Q: What does ωB97M-V//r2SCAN+rVV10 give for the reaction [C2H5O]* + Hf(MeCp)2Me(OMe) → Me* + [C2H5O]Hf(MeCp)2(OMe) (Hf(MeCp)2Me(OMe) = methoxo(methyl)bis(methylcyclopentadienyl)hafnium) at a full inhibitor layer of ethanol (bound by EtOH + OH* → C2H5O* + H2O; 5.9 per nm²), less one molecule per cell, on amorphous HfO$_2$ with 6.7 OH/nm² (1.19 nm² cell) (remark: not checked against measurements; from a constrained structure, not a true saddle; one patch of a glass that a learned potential made)?
A: The TS energy relative to separated reactants is 1.58 eV and the ΔE‡ (from the adsorbed state) is 2.69 eV.